Computed values

We ran r2SCAN on a pair made of S-site Cl and Zn-site Na in zinc-blende ZnS (F4̄3m) (charge 0, atom: S with 3 Zn at 2.28 Å and 1 Na at 2.56 Å, 2.6 Å from the defect) and found that its QTAIM atomic charge of S in the ground state is -1.02 e and its change in S Bader charge relative to the perfect crystal is -0.08 e.